Compound & Space group & Case & Method & Remark & Result \\
\hline
[SiO2(C9H6NO)(OH)]²⁻ in aqueous solution & - & tetrahedral, singlet, ligand bound by 1 phenolic O; ligand, in any protonation state: 8-hydroxyquinolinate & B3LYP-D4/C-PCM with no outer waters & - & maximum harmonic vibrational wavenumber 3815 1/cm \\
unmodified AlN (10-10) surface & - & ordered monolayer of the phosphonic acid C6H2F5O3P (R-PO(OH)2 → RPO3H* + H*, R = pentafluorophenyl, H* on a surface anion), surface density 3.24 molecules per nm², 2 in each cell & optB88-vdW on rev-vdW-DF2 geometries & not checked against measurements; protons moved, so the layer isn't quite the equation's product & grafting energy per molecule from the vapour onto the ungrafted surface (favourable when negative) -7.35 eV \\
O-deficient, Ag-doped monoclinic HfO2 (P21/c), 6.25% of cation sites holding Ag and 4.69% of O sites empty for charge neutrality & - & zero stress, one Hf30Ag2O61 special quasirandom structure (SQS) & LDA & - & ⟨ε^S⟩, static relative permittivity 16.8; smallest principal static relative permittivity, strain-clamped 14.4; middle principal static relative permittivity at fixed strain 17.6; largest eigenvalue of the static dielectric tensor at fixed strain 18.5 \\
amorphous In-Ga-Zn-O (In:Ga:Zn = 3:2:1) & - & In atom (with a share of the trapped electrons; neighbours O at 2.15, 2.23, 2.23 and 2.33 Å; nearest metal Zn at 2.97 Å; 1.74 Å from the defect) at an O vacancy (charge 0; the missing O was bonded to 1 In, 1 Ga and 2 Zn; nearest metals In at 1.7 Å, Zn at 1.9 Å, Zn at 2.2 Å, Ga at 2.6 Å and In at 3.6 Å) & LAK on r²SCAN geometries & such values missed their lab check, which had only other elements; a learned potential made the glass; includes a lasting rearrangement of the glass & ¹¹⁵In NQCC (C_Q) -196 MHz; electric field gradient asymmetry parameter 0.19 \\
gaseous RuOCl2 & - & name: dichlorooxoruthenium & binary-encounter-Bethe (BEB) theory on G0W0 levels//ωB97X-D3(BJ) & not checked against measurements; a ground state's spin is unsure & electron-impact ionization rate constant (Maxwellian EEDF, Te = 2 eV) 2.8e-16 m³/s; electron-impact ionization rate constant (Maxwellian EEDF, Te = 3 eV) 2.5e-15 m³/s; electron-impact ionization rate constant (Maxwellian EEDF, Te = 5 eV) 1.7e-14 m³/s; electron-impact ionization rate constant (Maxwellian EEDF, Te = 10 eV) 9.1e-14 m³/s \\
α-cristobalite SiO2(101) with 4.9 single silanols per nm² & - & band of the O-H stretch of weakly hydrogen-bonded OH bonded to Si (the higher in wavenumber of 2 such; 2 modes per cell) at the reacting site before the step O-SiMe3* + HfCl4 → O-HfCl3* + SiMe3Cl (earlier: SiMe3(NMe2) binds at O-H and loses NMe2 as HNMe2), 1.6 nm² cell & r²SCAN+rVV10 & such values missed their lab check in r2SCAN+rVV10 & intensity-weighted average harmonic wavenumber 3751 1/cm; harmonic freq. (deuterated, H → D) 2732 1/cm \\
Ru & P63/mmc & ordered alloy with Pt substituting for 1 of 16 Ru atoms, P-6m2 Ru15Pt cell, zero net charge, [0001] tensile loading, transverse and shear stresses relaxed & r2SCAN & - & length of the most stretched Ru–Ru bond at 0% tensile strain 2.642 Å; length of the most stretched Ru–Ru bond at 1% tensile strain 2.656 Å; length of the most stretched Ru–Ru bond at 2.5% tensile strain 2.677 Å; length of the most stretched Ru–Ru bond at 5% tensile strain 2.713 Å; length of the most stretched Ru–Ru bond at 7.5% tensile strain 2.753 Å; length of the most stretched Ru–Ru bond at 8.8% tensile strain 2.805 Å \\
corundum (Al2O3) & - & Os incorporated on the Al sublattice, charge 0, spin 1/2, about C3 symmetry, nucleus: Al with 6 O at 1.84 to 2.03 Å, 2.69 Å from the atom with the most spin & HSE06 & the isotropic part lacks core polarization & ²⁷Al isotropic hyperfine coupling constant -1.95 MHz; ²⁷Al anisotropic hyperfine constant b (A∥ = a + 2b) 0.76 MHz \\
amorphous Ta2O5 with 4.7 OH groups/nm² & - & surface O atom (bonded to 2 Ta, and to Al of the adsorbate; 2.2 Å below the adsorbate-free surface's top heavy atom) beside the adsorbed product of the step O-H* + O-AlMe(OiPr)* → (O)2Al(OiPr)* + CH4 (earlier: AlMe2(OiPr) monomer binds at O-H and loses Me as CH4), surface coverage 0.79 nm⁻² & r²SCAN on r²SCAN+rVV10 geometries & one small patch, and a learned potential made the glass; the surface is metastable, as it has a lower form; the product may have lower forms & Bader charge on O in the ground state -1.39 e; Bader charge on core-ionised O, counting the hole's positive charge -0.83 e \\
glassy TiO2 & - & one N2 molecule, energetically preferred site in one glass model, centered 2.51 Å from the nearest atom of the unperturbed network, closest approach N–O at 2.66 Å & r²SCAN+rVV10 & not checked against measurements; a learned potential made the glass & solution energy (relative to the free gas, negative if bound) 0.32 eV; ΔZPE of dissolution 0.05 eV \\
amorphous Ga-Zn oxide (Ga:Zn = 2:1) & - & O atom (bonded to 2 Ga and 1 Zn; 2.92 Å from the defect) at an O vacancy holding one H (charge -1; as H on metal; the missing O was bonded to 2 Ga and 1 Zn; nearest metals Ga at 1.4 Å, Zn at 1.8 Å, Ga at 2.2 Å, Ga at 3.1 Å and Ga at 3.2 Å) & r2SCAN & not checked against measurements; a learned potential made the glass; metals trap two of the electrons; without the cell's charged background, about 0.2 eV higher per unit of positive charge; with the core hole its sign may differ & initial-state O 1s binding energy relative to the average for oxygen in the defect-free film -0.32 eV; ΔEB(O 1s, initial state) with respect to the same site in the defect-free cell 0.01 eV \\
monoclinic ZrO2 & - & defect pair of Si incorporated on the Zr sublattice and Sr incorporated on the Zr sublattice, charge -1, spin 1/2, about C1 symmetry, nucleus: Zr with 7 O at 2.08 to 2.27 Å, 2.27 Å from the atom with the most spin & r²SCAN on HSE06 geometries & this charge is never the stable one & ⁹¹Zr quadrupole coupling constant CQ -34.6 MHz; N↑ − N↓ in the atom's Voronoi cell -0.015 electrons \\